Computed values

According to transition-state theory on rev-vdW-DF2//r²SCAN+rVV10, the reaction Hf(MeCp)2Me(OMe) → C14H19HfO* + H* (by C-H scission; Hf(MeCp)2Me(OMe) = methoxo(methyl)bis(methylcyclopentadienyl)hafnium) at a full inhibitor layer of aniline (bound by aniline → C6H6N* + ½ H2; 2.7 per nm²) on bare tungsten(110) (1.48 nm² cell, gas at 10 Pa) (remark: not checked against measurements; with estimated vibrations) has a Arrhenius activation energy of the reaction from the adsorbed state (250 °C) of 0.74 eV, a log10 of the rate constant of the reaction from the adsorbed state in s⁻¹ (250 °C) of 3.5, a log10 of the reverse rate constant in s⁻¹ (250 °C) of 4.8 and a log10 of the reaction probability per collision (250 °C) of -8.1.

According to transition-state theory on HSE06-D3(BJ)//r²SCAN+rVV10, the reaction C4H7O2* + H2 → nPrCOOH + H* at a full inhibitor layer of butanoic acid (bound by nPrCOOH + OH* → C4H7O2* + H2O; 3.4 per nm²) on non-crystalline SiO2 with 4.1 surface OH groups per square nanometer (1.45 nm² cell, gas at 10 Pa) (remark: r2SCAN+rVV10 missed its lab check on layers' densities and losses; a lower path may exist; one patch of a glass that a learned potential made; the saddle covers only part of the step; the slab has a lower form) has a Arrhenius activation energy of the reaction from the adsorbed state (250 °C) of 1.52 eV, a log10 of the rate constant of the reaction from the adsorbed state in s⁻¹ (250 °C) of -4.9, a log10 of the reverse rate constant in s⁻¹ (250 °C) of 4.4 and a log10 of the reaction probability per collision (250 °C) of -17.3.

According to transition-state theory on HSE06-D3(BJ)//r²SCAN+rVV10, the reaction O-H* + HfCpCl3 → O-Hf(C5H5)Cl2* + HCl (HfCpCl3 = trichloro(cyclopentadienyl)hafnium) at a full inhibitor layer of butanethiol (bound by BuSH + OH* → C4H9S* + H2O; 3.3 per nm²) on amorphous HfO2 with 6.7 OH per nm² (1.19 nm² cell, gas at 10 Pa) (remark: not checked against measurements; from a constrained structure, not a true saddle; one patch of a glass that a learned potential made; with estimated vibrations) has a Arrhenius activation energy of the reaction from the adsorbed state (250 °C) of 1.14 eV, a log10 of the rate constant of the reaction from the adsorbed state in s⁻¹ (250 °C) of 1.2 and a log10 of the reaction probability per collision (250 °C) of -3.1.

According to transition-state theory on rev-vdW-DF2//r²SCAN+rVV10, the reaction Ru(acac)3 → C15H20O6Ru* + H* (by C-H scission; Ru(acac)3 = tris(acetylacetonato)ruthenium) on bare C54-TiSi2(001) slab (1.57 nm² cell, gas at 10 Pa) (remark: this method missed its lab check on sticking probabilities; crowded by its periodic images; other bonds change too; the adsorbed molecule has a nearly broken bond; the slab has a lower form) has a Arrhenius activation energy of the reaction from the adsorbed state (250 °C) of 0.90 eV and a log10 of the rate constant of the reaction from the adsorbed state in s⁻¹ (250 °C) of 4.2.

According to transition-state theory on optB88-vdW//r²SCAN+rVV10, the reaction Ru(acac)3 → Ru(acac)2* + acac* (Ru(acac)3 = tris(acetylacetonato)ruthenium) on bare Cu(111) (1.48 nm² cell, gas at 10 Pa) (remark: r2SCAN+rVV10 missed its lab check on sticking probabilities; a lower, reacted state exists; the saddle may be that of another motion) has a Arrhenius activation energy of the reaction from the adsorbed state (250 °C) of 0.41 eV, a log10 of the rate constant of the reaction from the adsorbed state in s⁻¹ (250 °C) of 8.7, a log10 of the reverse rate constant in s⁻¹ (250 °C) of 3.3 and a log10 of the forward rate per site in s⁻¹, ignoring the reverse reaction (250 °C) of -1.1.

At the transition-state theory on optB88-vdW//r²SCAN+rVV10 level, the reaction Ru(CO)3(dmbd·H)* + H2 → Ru(CO)2(dmbd·H)(H2)* + CO on TiN(111), with a full layer of O in the places of the next N, and H on one O in three, carrying the product of O-H* + Ru(dmbd)(CO)3 → O-Ru(CO)3(dmbd·H)* (0.93 nm² cell, gas at 10 Pa) (remark: not checked against measurements; includes a rearrangement of the surface) shows a Arrhenius activation energy of the reaction from the adsorbed state (250 °C) of 0.63 eV and a log10 of the rate constant of the reaction from the adsorbed state in s⁻¹ (250 °C) of 7.8.

At the transition-state theory on HSE06-D3(BJ)//r²SCAN+rVV10 level, the reaction N-H* + Ir(acac)3 → N-Ir(acac)2* + Hacac (Ir(acac)3 = tris(acetylacetonato)iridium) on amorphous Si3N4 with 4.3 NH2 and 4.3 NH per nm² (2.33 nm² cell, gas at 10 Pa) (remark: r2SCAN+rVV10 missed its lab check on sticking probabilities; its edge-sharing tetrahedra may be unusually reactive; one patch of a glass that a learned potential made; the slab has a lower form) shows a Arrhenius activation energy of the reaction from the adsorbed state (250 °C) of 1.82 eV, a log10 of the rate constant of the reaction from the adsorbed state in s⁻¹ (250 °C) of -5.4, a log10 of the reverse rate constant in s⁻¹ (250 °C) of 4.2 and a log10 of the reaction probability per collision (250 °C) of -13.8.

According to transition-state theory on rev-vdW-DF2//r²SCAN+rVV10, the reaction NiCp2 → C10H9Ni* + H* (by C-H scission; NiCp2 = bis(cyclopentadienyl)nickel) at a full inhibitor layer of (dimethylamino)trimethylsilane (bound by SiMe3(NMe2) → SiC5H14N* + ½ H2; 1.9 per nm²), less one molecule per cell, on bare ruthenium(0001) (1.57 nm² cell, gas at 10 Pa) (remark: not checked against measurements; a higher saddle may lie on the way; with estimated vibrations) has a Arrhenius activation energy of the reaction from the adsorbed state (250 °C) of 1.18 eV, a log10 of the rate constant of the reaction from the adsorbed state in s⁻¹ (250 °C) of 1.7, a log10 of the reverse rate constant in s⁻¹ (250 °C) of -1.5 and a log10 of the reaction probability per collision (250 °C) of 0.0.